{"compound": "AuPd2Pt", "space_group": "P4/mmm, #123", "system": "in the unit cell of PtPd2Cu", "method": "HSEsol", "density of states within about 0.2 eV of the Fermi level [states/eV per atom]": 0.745, "mean Fermi velocity [10⁵ m/s]": 4.836}
{"compound": "Cu2SeTe2", "space_group": "R-3m, #166", "method": "HSE06", "density of states within about 0.2 eV of the Fermi level [states/eV per atom]": 0.354, "shear modulus (Hill average) [GPa]": 9.45, "Young's modulus (Hill average) [GPa]": 27.05, "Poisson's ratio (Hill average)": 0.431, "longitudinal speed of sound in a polycrystal [km/s]": 3.351, "transverse speed of sound in a polycrystal [km/s]": 1.168}
{"compound": "TaW", "space_group": "P21/m, #11", "method": "r2SCAN", "density of states within about 0.2 eV of the Fermi level [states/eV per atom]": 0.773, "mean Fermi velocity [10⁵ m/s]": 5.390, "Drude plasma energy (mean over directions) [eV]": 7.373, "resistivity times mean free path, ρλ (mean over directions) [10⁻¹⁶ Ω m²]": 6.872}
{"compound": "3R-niobium disulphide", "system": "+1% biaxial (0001) strain at constant perpendicular cell length", "method": "HSE06+D3(BJ)", "density of states within about 0.2 eV of the Fermi level [states/eV per atom]": 0.732, "mean Fermi velocity [10⁵ m/s]": 2.863, "energy relative to the unstrained cell [meV/atom]": 2.957, "mean in-plane stress, positive in tension [GPa]": 2.724}
{"compound": "AlCu", "space_group": "P42/mmc, #131", "system": "in the unit cell of AgAl", "method": "optPBE-vdW", "density of states within about 0.2 eV of the Fermi level [states/eV per atom]": 0.344}
{"compound": "YHfNi", "space_group": "P4/nmm", "method": "PBEsol", "density of states within about 0.2 eV of the Fermi level [states/eV per atom]": 0.944, "shear modulus (Hill average) [GPa]": 36.97, "Young's modulus (Hill average) [GPa]": 97.96, "elastic constant C11 [GPa]": 148.1, "elastic constant C12 [GPa]": 58.24, "elastic constant C13 [GPa]": 69.07}
{"compound": "Al4GaRhSc", "space_group": "P4/mmm, #123", "method": "r2SCAN", "density of states within about 0.2 eV of the Fermi level [states/eV per atom]": 0.262}
{"compound": "Ag4ScY", "space_group": "C2/m, #12", "system": "(010) plane strained biaxially by +1.5%", "method": "LDA", "density of states within about 0.2 eV of the Fermi level [states/eV per atom]": 0.407, "energy relative to the unstrained cell [meV/atom]": 3.118, "mean in-plane stress, positive in tension [GPa]": 1.729}
{"compound": "GaRh2Ta", "space_group": "P4/mmm, #123", "system": "in the unit cell of VRh2Ga", "method": "AM05", "density of states within about 0.2 eV of the Fermi level [states/eV per atom]": 0.420, "mean Fermi velocity [10⁵ m/s]": 6.849}
{"compound": "FeInPt2", "space_group": "P4/mmm, #123", "method": "r²SCAN+rVV10", "remark": "not the ground state", "density of states within about 0.2 eV of the Fermi level [states/eV per atom]": 0.663, "mean Fermi velocity [10⁵ m/s]": 4.174, "spin polarisation near the Fermi level [%]": -60.33, "largest spin moment on one atom [μB]": 3.368}
{"compound": "C3TiVW", "space_group": "P3m1, #156", "system": "(10-10) plane strained biaxially by -0.5%", "method": "TPSS", "density of states within about 0.2 eV of the Fermi level [states/eV per atom]": 0.473}
{"compound": "MoSiTi", "space_group": "P4/nmm, #129", "method": "MVS", "density of states within about 0.2 eV of the Fermi level [states/eV per atom]": 0.626}
{"compound": "GaSbV6", "space_group": "Pm-3, #200", "system": "in the unit cell of V6SnSb", "method": "SOGGA11", "density of states within about 0.2 eV of the Fermi level [states/eV per atom]": 1.716}
{"compound": "ditantalum silicide (Ta2Si)", "space_group": "P-3m1, #164", "system": "(10-10) plane strained biaxially by -2%", "method": "r2SCAN", "density of states within about 0.2 eV of the Fermi level [states/eV per atom]": 0.366, "mean Fermi velocity [10⁵ m/s]": 5.191, "energy relative to the unstrained cell [meV/atom]": 6.733, "mean in-plane stress, positive in tension [GPa]": -3.227}
{"compound": "Be2P3Pb2Sb", "space_group": "C2, #5", "system": "in the unit cell of Be2Sn2P3Sb", "method": "LAK", "density of states within about 0.2 eV of the Fermi level [states/eV per atom]": 0.037}
{"compound": "TiRuCoP2", "space_group": "I-4m2", "system": "on the lattice of ScRuCoP2", "method": "HISS+SOC", "density of states within about 0.2 eV of the Fermi level [states/eV per atom]": 0.270}
{"compound": "YHfCu2", "space_group": "P4/mmm", "method": "HSE06", "density of states within about 0.2 eV of the Fermi level [states/eV per atom]": 0.674, "mean Fermi velocity [10⁵ m/s]": 3.917}
{"compound": "AgAl", "space_group": "P213, #198", "method": "rSCAN", "density of states within about 0.2 eV of the Fermi level [states/eV per atom]": 0.202}
{"compound": "InNi5P", "space_group": "P4/mmm, #123", "method": "HSE06", "density of states within about 0.2 eV of the Fermi level [states/eV per atom]": 0.149}
{"compound": "GeNiPd", "space_group": "P4/nmm, #129", "system": "(110) plane strained biaxially by -0.75%", "method": "r2SCAN", "density of states within about 0.2 eV of the Fermi level [states/eV per atom]": 0.159, "energy relative to the unstrained cell [meV/atom]": 1.536, "mean in-plane stress, positive in tension [GPa]": -2.479}
{"compound": "ZrTi2Se6", "space_group": "R-3", "system": "+1.5% biaxial strain in the (0001) plane", "method": "optB86b-vdW", "density of states within about 0.2 eV of the Fermi level [states/eV per atom]": 0.253}
{"compound": "B3Ir", "space_group": "P-6m2, #187", "method": "LDA", "density of states within about 0.2 eV of the Fermi level [states/eV per atom]": 0.388, "mean Fermi velocity [10⁵ m/s]": 5.909}
{"compound": "PPd5Si", "space_group": "P4/mmm, #123", "system": "in the unit cell of Ni5SiP", "method": "LDA", "density of states within about 0.2 eV of the Fermi level [states/eV per atom]": 0.310}
{"compound": "CsBC", "space_group": "P-6m2", "method": "HSE06", "density of states within about 0.2 eV of the Fermi level [states/eV per atom]": 0.028}
{"compound": "Co2Ge2Ni", "space_group": "R3m, #160", "system": "-0.8% [11-20] uniaxial strain", "method": "PBEsol", "density of states within about 0.2 eV of the Fermi level [states/eV per atom]": 0.498, "energy relative to the unstrained cell [meV/atom]": 0.365, "uniaxial stress, positive in tension [GPa]": -1.242}
{"compound": "MoNb3W2", "space_group": "P2/m, #10", "method": "HSE06", "density of states within about 0.2 eV of the Fermi level [states/eV per atom]": 0.592}
{"compound": "TaW3", "space_group": "P4/nmm, #129", "method": "LDA", "density of states within about 0.2 eV of the Fermi level [states/eV per atom]": 0.307}
{"compound": "Y3NbRu4", "space_group": "P4/mmm", "method": "WC", "remark": "doubtful", "density of states within about 0.2 eV of the Fermi level [states/eV per atom]": 0.464}
{"compound": "EuPtAgGe2", "space_group": "I-4m2", "method": "PBEsol+U", "remark": "not the ground state", "density of states within about 0.2 eV of the Fermi level [states/eV per atom]": 0.496, "spin polarisation near the Fermi level [%]": -2.44, "largest spin moment on one atom [μB]": 6.712}
{"compound": "Ga2NSc6", "space_group": "Fm-3m, #225", "system": "(001) plane strained biaxially by +0.5%", "method": "r2SCAN", "density of states within about 0.2 eV of the Fermi level [states/eV per atom]": 0.922, "energy relative to the unstrained cell [meV/atom]": 0.434, "mean in-plane stress, positive in tension [GPa]": 0.715}
{"compound": "Ru3Ta", "space_group": "P63/mmc, #194", "method": "vdW-DF-C09", "density of states within about 0.2 eV of the Fermi level [states/eV per atom]": 1.249}
{"compound": "C3NNb2Ti2", "space_group": "Cmmm, #65", "method": "HSE06", "density of states within about 0.2 eV of the Fermi level [states/eV per atom]": 0.256}